We ran DFT-LDA on TaVN<sub>2</sub> (P-3m1) and found that its D(E) averaged from about 0.2 eV below to about 0.2 eV above E<sub>F</sub> is 0.435 states/eV per atom and its ⟨v<sub>F</sub>⟩ is 2.866 10⁵ m/s.
We ran GGA-PBEsol on ordered In<sub>0.8</sub>Al<sub>0.2</sub>N (C2/m) (+1% biaxial strain in the (001) plane) (remark: doubtful) and found that its hole conductivity effective mass (directional harmonic mean) is 0.628 m0.
When Pb<sub>3</sub>Cd<sub>3</sub>S<sub>2</sub>Se<sub>4</sub> (P4mm) (+1.6% biaxial strain in the (110) plane) is calculated with r2SCAN meta-GGA, the lattice parameter a is 4.228 angstrom, the unit cell dimension c is 17.67 angstrom, the calculated density is 7.040 g/cc, the mean nearest-neighbor separation is 2.794 angstrom, the smallest first-neighbour distance of lead is 2.805 angstrom and the lattice strain Δd/d<sub>0</sub> of the (110) planes is -0.462 %.
When VNbS<sub>2</sub>Se<sub>2</sub> (P-6m2) (at 1.5 GPa) is calculated with WC, the magnetic moment is 0.1 μB per atom.
When CsBiF4 (R-3m) is calculated with rev-vdW-DF2, the V/N is 20 Å³/atom.
When Ti<sub>3</sub>PtSi<sub>4</sub> (Pm) is calculated with MACE-MPA-0 (machine-learned potential), the Hill shear modulus is 45.00 GPa and the E<sub>Hill</sub> is 121.1 GPa.
We ran GGA-PBE on Tl<sub>3</sub>AsSe<sub>3</sub> (R3m) (+2.25% shear strain between [1-100] and [11-20]) and found that its calculated smallest direct gap is 0.495 eV. In the lab, unstrained Tl3AsSe3 (R3m) shows a band gap of 1.3 eV.
When ordered GaTe<sub>0.5</sub>Se<sub>0.5</sub> (R3m) (+1% biaxial strain in the (0001) plane) is calculated with SevenNet-0+D3(BJ) (machine-learned potential), the E<sub>strain</sub> is 1.237 meV/atom and the average of the two in-plane principal stresses (tension taken as positive) is 0.726 GPa.
We ran SevenNet-0 (machine-learned potential) on TiNbCl<sub>6</sub> (Fm-3m) and found that its longitudinal acoustic velocity (polycrystalline average) is 4.839 km/s, its transverse acoustic velocity v<sub>T</sub> in polycrystalline form is 2.756 km/s and its Debye temperature Θ<sub>D</sub> from the average sound velocity is 297.5 K.
When B20 RuGe (P2<sub>1</sub>3) is calculated with GGA-PBE, the formation energy is -0.3 eV/atom.
When α-Mg is calculated with rVV10 (remark: without LO-TO splitting), the top zone-centre optical mode is 255 cm-1. Measurements on Mg (P63/mmc) find a highest zone-centre phonon of 7.23 THz (hcp, 290 K, Γ3+ mode, from force-constant fit to measured phonon data).
When Cu2InGaO4 (P-3m1) is calculated with GGA-PBEsol, the lowest q = 0 optical phonon frequency ν<sub>opt</sub> (minus sign if imaginary) is 41.26 cm-1.